First-principles data

HSE06 on r2SCAN geometries gives a Ga atom (bonded to 5 O; 2.34 Å from the defect) at interstitial H (charge +1; as a hydroxyl; nearest metals Ga at 2.3 Å, In at 2.6 Å, Ga at 2.6 Å, Zn at 2.7 Å and Ga at 2.9 Å) in amorphous InGaZnO4 (remark: such values missed their lab check; a learned potential made the glass) a ⁷¹Ga quadrupole coupling C_Q (eQV_zz/h) of -12.2 MHz.

LAK on r2SCAN geometries gives a Ga atom (bonded to 5 O at 1.92 to 2.05 Å) in am-Ga2O3 (defect-free, melt-quenched sample 4) (remark: such values missed their lab check; a learned potential made the glass; the sign means little, as η is near 1) a ⁷¹Ga quadrupole coupling C_Q (eQV_zz/h) of -19.5 MHz.

DFT-r2SCAN predicts that a Ga atom (bonded to 4 O; 3.84 Å from the defect) at an O vacancy (charge 0; the missing O was bonded to 1 In and 2 Ga; nearest metals Ga at 1.7 Å, Ga at 1.7 Å, In at 2.5 Å, In at 2.9 Å and Ga at 3.2 Å) in amorphous In-Ga oxide (In:Ga = 1:1) (remark: such values missed their lab check; a learned potential made the glass) has a ⁷¹Ga quadrupole coupling C_Q (eQV_zz/h) of -8.6 MHz and a quadrupolar asymmetry parameter η_Q of 0.61.

DFT-r2SCAN gives a Ga atom (bonded to 5 O; 3.93 Å from the defect) at an O vacancy (charge +2; the missing O was bonded to 3 In and 1 Ga; nearest metals In at 2.2 Å, Ga at 2.2 Å, In at 2.4 Å, In at 2.7 Å and Zn at 3.0 Å) in amorphous multicomponent oxide with In, Ga and Zn cations in a mole ratio of 4:1:1 (remark: such values missed their lab check; a learned potential made the glass; includes a lasting rearrangement of the glass) a ⁷¹Ga quadrupole coupling C_Q (eQV_zz/h) of 13.8 MHz and a quadrupolar asymmetry parameter η_Q of 0.28.